Computed values

| Compound | Space group | Case | Theory | Remark | Result |
|---|---|---|---|---|---|
| gaseous Ru(OMe)3⁺ | - | cation of: trimethoxoruthenium | ωB97M-V//ωB97X-D3(BJ) | - | ground-state spin multiplicity 3 |
| gaseous BiH2Br | - | - | PBE0-D3(BJ) | - | dipole moment 3.07 D; HOMO energy -7.59 eV; calculated HOMO-LUMO gap 5.53 eV; zero-point energy 34.3 kJ/mol; standard entropy at 298 K 299 J/(mol K); harmonic wavenumber of the strongest infrared band 1825 cm-1 |
| Mo-for-B substitution in a suspended h-BN monolayer | - | - | dielectric-dependent range-separated hybrid r2SCAN | the conduction band edge is a weakly bound state; such values missed their lab check | transition level below conduction band (+1/0) 5.85 eV |
| HNMe2 adsorbed on hydroxylated monoclinic HfO2(-111), with 2.3 terminal OH, 2.3 bridging OH and 2.3 H2O per nm² | - | associative (non-dissociative) adsorption at 0.76 nm⁻² | r2SCAN+rVV10 | - | shortest bond from adsorbate N to surface Hf 2.48 Å; largest change in C-N bond length on adsorption 0.027 Å |
| short-circuited TiN(111)/Al0.67Sc0.33N(0001)/TiN(111) capacitor with a wurtzite film and Ti-terminated electrodes | - | thickness 16 cation layers, zigzag-chain ordering of the minority cation, B1-TiN strained to the film's in-plane lattice, single domain, abrupt interfaces, P pointing from the first layer to the last | r2SCAN+rVV10 | not checked against measurements; the electrode is strained by up to 5.6% | out-of-plane polar cation-anion offset in cation plane 1 0.62 Å; out-of-plane polar cation-anion offset in cation plane 2 0.51 Å; out-of-plane polar cation-anion offset in cation plane 3 0.52 Å; out-of-plane polar cation-anion offset in cation plane 4 0.52 Å; out-of-plane polar cation-anion offset in cation plane 5 0.52 Å; out-of-plane polar cation-anion offset in cation plane 6 0.52 Å |
| reaction CoF(CO)2(g) + e⁻ → CoF(CO)⁺(g) + CO(g) + 2e⁻ | - | - | ωB97M-V//ωB97X-D3(BJ) | not checked against measurements | thermochemical threshold energy at 0 K 9.45 eV |
| Rh | Fm-3m | F_i migration | r2SCAN meta-GGA | not checked against measurements | migration barrier for diffusion in three dimensions (without zero-point energy) 1.03 eV; migration barrier for diffusion in three dimensions (with zero-point energy) 0.97 eV |
| cubic perovskite BaNbO3 | Pm-3m | r2SCAN structure | HSE06 + Boltzmann transport with a constant mean free path | the same calculation in r2SCAN missed its lab check | apparent carrier density from the size of the mean Hall coefficient at 295 K 1.93 ×10²² cm⁻³; Hall mobility at 295 K per nm of mean free path 2.12 cm²/(V s) |
| melt-quenched amorphous InGaZnO4 (quench rate 270 K/ps) | - | O atom (bonded to 1 In and 2 Zn; to 1 In and 3 Zn without the defect; 2.11 Å from the defect) at an O vacancy (charge +2; the missing O was bonded to 1 In, 1 Ga and 2 Zn; nearest metals In at 2.2 Å, Ga at 2.4 Å, Zn at 2.4 Å, Zn at 2.5 Å and In at 3.6 Å) | r2SCAN meta-GGA | not checked against measurements; a learned potential made the glass; without the cell's charged background, about 0.2 eV higher per unit of positive charge; with the core hole its sign may differ | initial-state O 1s binding-energy shift (relative to its element's mean in the defect-free film) -0.24 eV; initial-state O 1s binding-energy shift (relative to the same atom without the defect) -0.19 eV |
| interstitial hydrogen near the interface between amorphous HfO2 and the underlying amorphous SiO2 | - | 0.8 Å deep in the amorphous SiO2 measured from interface #1, number of bonds: 1 to O for charge +1 e, 1 to Hf for charge -1 e | HSE06 hybrid DFT | one site in one model; includes a wider rearrangement of the stack; not converged with the cell's size; this method missed its lab check; includes rebonding | mass-weighted displacement ΔQ between the charge states (+1/-1) 22.8 amu^½ Å |
| pristine Mo(110) | - | C atom (in C2H6N; bonded to 3 H and N; one of 2 alike) of the adsorbed product of the step Hf(NMe2)4 → Hf(NMe2)3* + NMe2*, θ = 0.89 nm⁻² | r2SCAN on r2SCAN+rVV10 geometries | the product may have lower forms | Bader charge of C (ground state) 0.37 e; Bader charge of C (with the core hole, counting its charge) -0.79 e; adsorbate's gain of Bader electrons with the core hole (which overstates the charge transfer) 0.60; range of the initial-state C 1s shifts over the like atoms (highest less lowest) 0.28 eV |
| isolated neutral N–P atom pair | - | lowest electronic state found, relative to the separated-atom limit | scalar-relativistic MP2 | not checked against measurements | interaction energy (0.35 Å apart) 752.6 eV; interaction energy (0.4 Å apart) 532.3 eV; interaction energy (0.45 Å apart) 387.0 eV; interaction energy (0.5 Å apart) 289.0 eV; interaction energy (0.6 Å apart) 173.4 eV; interaction energy (0.7 Å apart) 111.2 eV |